Simulation summary

1. clean Mo(100) surface after addition of 7.6 S/nm², recoil ejection of MoS from the surface, outward-normal kick to the whole MoS group incl. shared ligands, 9 Mo-Mo, 3 Mo-S and 4 S-Mo bonds to the surface, Mo 1.25 Å below the highest atom, 0.79 nm² cell, 0 K, single trajectory at 10.25 eV recoil: r2SCAN molecular dynamics vertical displacement of MoS at 14.51 fs 0.560 Å, vertical displacement of MoS at 29.52 fs 1.06 Å, vertical displacement of MoS at 45.95 fs 1.54 Å, vertical displacement of MoS at 64.47 fs 2.02 Å, vertical displacement of MoS at 86.5 fs 2.52 Å, vertical displacement of MoS at 111.7 fs 3.00 Å